rhombohedral Pd2AgCuIn (#160), (11-20) face, film 4.3 angstroms in thickness by rev-vdW-DF2 → E_vac − EF 4.64 eV
tetragonal SrNiSi3 (#107), (100) face, film 8.3 angstroms in thickness by r²SCAN → E_vac − EF 3.75 eV
tetragonal ordered Hf0.5Ti0.5N (#141), (001) face, film 6.5 angstroms in thickness by r2SCAN+rVV10 → E_vac − EF 2.37 eV
trigonal MgLaPd2Ge2 (#164), (10-10) face, film 3.7 angstroms in thickness by r2SCAN+SOC → E_vac − EF 4.14 eV